Calculated properties

Y5Ru3 (space group I4/mcm) was studied in r²SCAN, where its density equals 6.59 g/cm³, its energy above competing phases equals 50 meV/atom, its cohesive energy equals 5.22 eV/atom and its states at Fermi level equals 0.80 per eV per atom.